First-principles data

At the B2GP-PLYP-D3(BJ)//ωB97X-D3(BJ) level, the gas-phase dissociative ionization e⁻ + SnF4(SMe2) → SnF3(SMe2)⁺ + F + 2 e⁻ (remark: not checked against measurements) shows a thermochemical threshold E_th(0 K) of 12.03 eV.
According to transition-state theory on rev-vdW-DF2//r²SCAN+rVV10, the reaction O-H* + MoCp2H2 → O-MoH2(C5H5)* + CpH (with that O pulled off the surface; MoCp2H2 = bis(cyclopentadienyl)dihydridomolybdenum) on Cu native-oxide surrogate, Cu2O(100) with 5.6 bridging OH per square nanometer (1.43 nm² surface unit cell, gas-phase pressure of 10 Pa) (remark: this method missed its lab check on sticking probabilities; with estimated vibrations) has an Arrhenius activation energy for reaction from the adsorbed state (250 °C) of 1.86 eV, a log10 of the forward rate constant from the adsorbed state (s⁻¹) at 250 °C of -5.8 and a decadic logarithm of the reaction probability per incident molecule at 250 °C of -15.7.
At the HSE06-D3(BJ)//r²SCAN+rVV10 level, a neutral Sn atom on Si's site in bare Si(001)-(2×1) surface, biaxial strain +1.5% (slab model with a 2.44 nm² lateral cell) (remark: r2SCAN+rVV10 missed its lab check) shows a segregation energy from layer 9 to the surface layer, negative if favorable of -0.83 eV, an E(layer 2) − E(layer 9) of -0.25 eV, an E_seg(9→3), inter-row site, negative = favourable of -0.34 eV, an E_seg, 9th → 4th layer, between dimer rows (negative if favorable) of -0.25 eV, a layer-9-to-layer-4 segregation energy, beneath-dimer-row position, negative values favour segregation of 0.18 eV and a segregation energy from layer 9 to layer 6, negative if favorable of -0.01 eV.
According to r²SCAN-D4//ωB97X-D3(BJ), the gas-phase ligand exchange Ru(EtCp)(dmpd) + AlH3 → RuH(EtCp) + AlH2(dmpd) (dmpd: 2,4-dimethylpentadienyl) (remark: not checked against measurements) has a ΔH of reaction at 298 K of 226.2 kJ/mol.